DFT results

According to r²SCAN, BiO2 (C2/c) (remark: without LO-TO splitting) has a top zone-centre optical mode of 656 1/cm.

According to PET-MAD-S 1.6 (machine-learned potential), PbGe2SSe2 (P-3m1) has a mean atomic volume of 23.9 Å^3/atom.

At the r²SCAN level, Ga3B4P7 (R3m) shows a direction-averaged hole mass m_h (harmonic mean) of 0.297 m₀.

At the rVV10 level, CaSnCl4 (C2/m) shows a lowest optical-branch frequency at the BZ center (negative for an imaginary mode) of 35.33 1/cm.